DFT results

crystal & space group & case & theory & remark & result \\
\hline
monoclinic PbBe₃TeSSe₂ & Cm, #8 & - & hybrid DFT (HSE06) & - & theoretical VBM–CBM gap 2.00 eV \\
orthorhombic Ni₃O₄ & Cmmm, #65 & - & hybrid DFT (HSE06) & not the ground state; doubtful: it relaxed to a cell whose proportions differ from the given one's by over 8% & volume 9.5 Å^3/atom \\
tetragonal LiPdAu₆ & I4/mmm, #139 & - & PET-OMat-S (machine-learned potential) & - & volume 17.0 Å^3/atom \\
hexagonal AgF₂H & P6₃/mmc, #194 & - & hybrid DFT (HSE06) & - & theoretical VBM–CBM gap 3.60 eV \\
cubic La₃AlO & Pm-3m, #221 & - & sX-LDA & - & theoretical VBM–CBM gap 0.00 eV \\
tetragonal In₂Au₄PBi & I4/mmm, #139 & - & DFT (r2SCAN) & - & incompressibility 83 GPa \\
double perovskite Sr₂AlTaO₆ & - & uniaxial strain ∥ [001]: +2.4%, transverse dimensions constant & hybrid DFT (HSE06) & - & minimum optical phonon frequency ω_min at the Γ point (imaginary modes negative) 11.75 cm⁻¹ \\
SrLiSF & P4/nmm & - & DFT (r2SCAN) & - & total (electronic + ionic) dielectric constant 10.0 \\
tetragonal Zn₃CoN & P4/mmm, #123 & uniaxial strain ε = -1% along [001] & DFT (PBEsol) & without LO-TO splitting & highest optical phonon frequency at Γ 794 cm⁻¹ \\
monoclinic In₃GaP₃As & Pm, #6 & at p = 4 GPa & PET-MAD-S 1.6 (machine-learned potential) & - & volume 23.6 Å^3/atom \\
CsYIn2Br3Cl3 & P1 & - & hybrid DFT (HSE06) & doubtful & hole eff. mass (directional harmonic avg.) 2.191 m0 \\
monoclinic MgSnPAs & Cc, #9 & - & DFT (r2SCAN) & - & hole eff. mass (directional harmonic avg.) 0.255 m0 \\
NbIr3 & Pm-3m & +3% uniaxial strain along [111] & SCAN & - & electronic density of states near the Fermi level (within about 0.2 eV) 0.346 states/eV per atom; average band velocity magnitude at EF 6.389 10⁵ m/s; energy difference ΔE with respect to the unstrained lattice 25.67 meV/atom; σ (uniaxial, tension positive) 18.71 GPa \\
rhombohedral Na₂PbSnCl₆ & R3, #146 & - & DFT (LDA) & - & formation energy per atom -1.51 eV/atom \\
ScGa2AlN4 & P2/m & - & hybrid DFT (HSE06) & - & theoretical smallest valence-to-conduction band gap at the same k-point 3.395 eV \\
Ta2CoAl3 & R-3m & - & DFT (r2SCAN) & - & formation energy per atom -0.42 eV/atom \\
tetragonal WMo₂Cr & P4/mmm, #123 & - & DFT (r2SCAN) & - & incompressibility 282 GPa \\
ZrTiTa2Mo6 & Amm2 & -1.5% biaxial strain in the (001) plane & hybrid DFT (HSE06) & - & electronic density of states near the Fermi level (within about 0.2 eV) 0.665 states/eV per atom \\
monoclinic Ba₂SiF₈ & C2/m, #12 & - & SevenNet-0 (machine-learned potential) & - & minimum optical phonon frequency ω_min at the Γ point (imaginary modes negative) 56.61 cm⁻¹ \\
orthorhombic HfSH₂ & Pmn2₁, #31 & - & DFT (r2SCAN) & - & mass per unit volume 8.055 g/cm^3; mean nearest-neighbour (NN) spacing 2.096 Å; lattice parameter a 3.422 Å; cell length b 4.745 Å; unit-cell edge length c 5.397 Å; mean bond length between the S site and its 14 nearest neighbours 2.760 Å \\
monoclinic BeMn₄Se₂Te₃ & Cm, #8 & - & hybrid DFT (HSE06) & not the ground state & mean bond length between the Mn site and its 4 nearest neighbours 2.684 Å \\
orthorhombic Ca₂PdCuAl₄ & Amm2, #38 & - & DFT (PBEsol) & - & incompressibility 63 GPa \\
monoclinic CsKAg₂ZrS₄ & P2, #3 & - & hybrid DFT (HSE06) & - & theoretical smallest valence-to-conduction band gap at the same k-point 3.476 eV \\
Mn2FeSi & F-43m & - & DFT (LDA) & not the ground state; doubtful & electronic density of states near the Fermi level (within about 0.2 eV) 0.500 states/eV per atom; average band velocity magnitude at EF 1.566 10⁵ m/s; spin polarisation near the Fermi level 71.98 %; largest on-site spin moment 2.498 Bohr magnetons \\